First-principles data

HISS predicts that Cd₂Pb₂SnS₅ (space group No. 160) has a calculated smallest valence-to-conduction band gap at the same k-point of 1.358 eV and a direction-averaged hole mass mh (harmonic mean) of 0.654 mₑ.

DD-RSH-CAM gives Mg3CdO4 (space group Pmmm) (+1.5% uniaxial strain along [100]) a calculated band gap of 4.96 eV.

DFT-r2SCAN gives Nb4CN3 (space group Amm2) a total EPC strength λ of 0.265 and a mean free path of electrons at room temperature of 7.516 nm.

DFT-PBEsol gives Al4As3Bi (space group Amm2) (on the lattice of Ga4As3Bi) (remark: without LO-TO splitting) a maximum zone-center phonon frequency (no LO-TO splitting) of 362 cm-1.

DFT-r2SCAN predicts that TiTa₂W₃ (space group No. 123) has a phonon resistivity ρph perpendicular to c at room temperature of 12.95 μΩ-cm, a ρph(300 K) along c of 16.39 μΩ-cm, a total EPC strength λ of 0.723 and a mean free path of electrons at room temperature of 4.890 nm.

PBEsol+D3 gives Cs2HgPo2 (space group C2/m) a direction-averaged hole mass mh (harmonic mean) of 0.485 mₑ.

M08-SO predicts that PbAg₂S₂ (space group No. 164) has a calculated band gap of 2.93 eV.

DFT-PBEsol predicts that Zn₃SeTe₂ (space group No. 115) has a lowest ω_opt(Γ) (< 0 if imaginary) of 38.69 cm-1, an average κL at room temperature of 10.75 W/(m K), a 300 K lattice thermal conductivity (LTC) transverse to the c axis of 11.62 W/(m K), a c-axis lattice thermal conductivity at room temperature of 9.023 W/(m K) and an average lattice thermal conductivity of the isotopically pure crystal at room temperature of 11.09 W/(m K).

DFT-PBEsol predicts that Y2GaTe (space group R-3m) has a near-Fermi-level density of states (DOS, window half-width ≈ 0.2 eV) of 0.410 states/eV per atom, a Fermi-surface average of vF of 5.272 10⁵ m/s, a GH of 30.33 GPa, an aggregate Young's modulus Y (VRH) of 78.68 GPa, a stiffness matrix element C11 of 100.2 GPa and a stiffness matrix element C12 of 35.63 GPa.

DFT-r2SCAN gives Rh₂PtAl₃ (space group No. 123) (on the lattice of Rh2CuAl3) a product of resistivity and electron mean free path along the c direction of 8.596 10⁻¹⁶ Ω m².

DFT (LDA) predicts that ordered Ge₀.₅Si₀.₅S₂ (space group No. 82) (remark: without LO-TO splitting) has a maximum zone-center phonon frequency (no LO-TO splitting) of 529 cm-1.

Experiment gives V2AlC (P63/mmc) a band gap of 0 eV (MAX phase, a metal, no gap). WC predicts that 211 MAX phase V₂AlC has a calculated band gap of 0.00 eV.